Simulation summary

hydrogenated amorphous silicon carbonitride (SiCN:H) with 39% H (modelled as Si36N22C28H54), reaction Si-H + NH3 → Si-NH2 + H2 of one molecule with one Si-H bond, at one 1.47 Å bond picked as typical, with the attacked Si bonded to 1 H and 3 N, and the leaving H to 1 Si, with the molecule beside it, before it reacts by r²SCAN+rVV10 (remark: the glass is a bond-switching model) -> Bader charge of the attacked Si 2.98 e, Bader charge of the leaving H -0.67 e, Bader charge of the molecule's N -1.17 e, Bader charge of the transferred H 0.40 e
OSG network (SiCOH) of composition Si27C18O45H54 with 1.5 silicon atoms per CH3 group, reaction Si-O + H2O → Si-OH + H-O of one molecule with one Si-O bond, at one 1.64 Å bond picked for a low product, with the attacked Si bonded to 3 O and 1 C, and the leaving O to 2 Si at an angle of 140° to the bond, before the molecule comes by r²SCAN+rVV10 (remark: the glass is a bond-switching model) -> Bader charge of the attacked Si 3.16 e, Bader charge of the leaving O -1.65 e
glassy SiO2, reaction Si-O + CH3OH → Si-OCH3 + H-O of one molecule with one Si-O bond, at one 1.62 Å bond picked for a low product, with the attacked Si bonded to 4 O, and the leaving O to 2 Si at an angle of 143° to the bond, in the product by r²SCAN+rVV10 (remark: a learned potential made the glass) -> Bader charge of the attacked Si 3.25 e, Bader charge of the leaving O -1.46 e, Bader charge of the molecule's O -1.40 e, Bader charge of the transferred H 0.66 e
a-SiC:H with 42 at.% H (modeled as Si40C44H60), reaction Si-H + H2 → Si-H + H2 of one molecule with one Si-H bond, at one 1.47 Å bond picked for a low transition state, with the attacked Si bonded to 1 H and 3 C, and the leaving H to 1 Si, at the transition state by r²SCAN+rVV10 (remark: the glass is a bond-switching model; other bonds change too) -> Bader charge of the attacked Si 2.74 e, Bader charge of the leaving H -0.40 e, Bader charge of the molecule's attacking H -0.44 e, Bader charge of the transferred H 0.07 e